Ir3MgSi7 (R-3c), r2SCAN-optimized geometry | LAK | a-axis ρ₀λ figure of merit in the constant-mean-free-path approximation 26.5 ×10⁻¹⁶ Ω m² | ρ₀λ product along c (constant mean free path approximation) 27.4 ×10⁻¹⁶ Ω m² | ρλ (constant λ, from direction-averaged σ) 26.8 ×10⁻¹⁶ Ω m²
Pt3NaO4 (Pm-3n), r2SCAN-optimized geometry | HSE06 | ρλ at constant λ 23.0 ×10⁻¹⁶ Ω m²
ScGe2 (Cmcm), r²SCAN meta-GGA geometry, axes labelled b, a, c from longest to shortest | r²SCAN+SOC | a-axis ρ₀λ figure of merit in the constant-mean-free-path approximation 13.0 ×10⁻¹⁶ Ω m² | product of bulk resistivity and electron mean free path for current along b, with constant mean free path 19.5 ×10⁻¹⁶ Ω m² | ρ₀λ product along c (constant mean free path approximation) 9.60 ×10⁻¹⁶ Ω m² | ρλ (constant λ, from direction-averaged σ) 12.9 ×10⁻¹⁶ Ω m²
KC8 (Fddd), r2SCAN-relaxed structure, a < b < c | PBEsol | a-axis ρ₀λ figure of merit in the constant-mean-free-path approximation 13.3 ×10⁻¹⁶ Ω m² | product of bulk resistivity and electron mean free path for current along b, with constant mean free path 13.5 ×10⁻¹⁶ Ω m² | ρ₀λ product along c (constant mean free path approximation) 184 ×10⁻¹⁶ Ω m² | ρλ (constant λ, from direction-averaged σ) 19.4 ×10⁻¹⁶ Ω m²